Calculations on a Sn substitutional on Al in luzonite-type Ga3AlAs4 (ordered alloy, elemental reference states for all atomic chemical potentials) with rev-vdW-DF2 with HSE06 band edges (remark: not checked against measurements) yield a midgap formation energy of 1.34 eV and a ground-state defect charge for EF − EV = Eg/2 of 1 e.
With HSE, we obtain for a Sn substitutional on Al in GaAl3P4 (P-43m) (ordered alloy, elemental reference states for all atomic chemical potentials) (remark: not checked against measurements) a midgap formation energy of 1.45 eV, a ground-state defect charge for EF − EV = Eg/2 of 1 e and a formation energy at the VBM for charge state +1 of 0.29 eV.